Calculated properties

Crystal; Symmetry; Functional; D(E) averaged from about 0.2 eV below to about 0.2 eV above E_F [states/eV per atom]
trigonal Hf₄Al₂CB; P-3m1; HISS+SOC; 0.309
hexagonal La₂Pd₂GaAs; P-6m2; vdW-DF3-opt2; 0.783